{"formula": "rhombohedral GaInO₆ScTi", "sg": "R3", "xc": "LDA", "remark": "doubtful: it includes the strain energy of another functional's geometry", "formation energy [eV/atom]": -2.8}
{"formula": "tetragonal CaCo₂P₂", "sg": "I4/mmm", "xc": "r²SCAN", "formation energy [eV/atom]": -0.9}
{"formula": "MoWCr4", "sg": "Pmma", "xc": "r²SCAN", "remark": "doubtful: it includes the strain energy of another functional's geometry", "formation energy [eV/atom]": 0.3}
{"formula": "CaAl2SiO6", "sg": "Cc", "xc": "HSE06", "formation energy [eV/atom]": -3.1, "observed": "CaAl2SiO6 (Ca-Al pyroxene, C2/c): formation enthalpy = -3279 kJ/mol (298 K)"}
{"formula": "CdGa3", "sg": "Cmmm", "xc": "AM05", "remark": "doubtful: it includes the strain energy of another functional's geometry", "formation energy [eV/atom]": 0.0}
{"formula": "orthorhombic Li₂RhO₃ (lithium rhodate(IV))", "sg": "Immm", "xc": "PBEsol", "formation energy [eV/atom]": -1.5}
{"formula": "tetragonal AsMg₂Na₂P", "sg": "P4̄m2", "xc": "PBEsol", "formation energy [eV/atom]": -0.5}
{"formula": "H8TiP2F6", "sg": "P-3m1", "xc": "r2SCAN+D3(BJ)", "formation energy [eV/atom]": -1.5}